First-principles data

According to r2SCAN+rVV10, monoclinic (P21/c) HfO2 with Sc on 6.25% of the cation sites and compensating vacancies on 1.56% of the O sites (clamped to the polar phase's (001) plane at -3% biaxial strain, in its own lowest orientation, one quasi-random Hf30Sc2O63 cell) has a mean Bader charge of Sc of 2.10 e, a mean Bader charge of Hf of 2.71 e and a mean Bader charge of O of -1.35 e.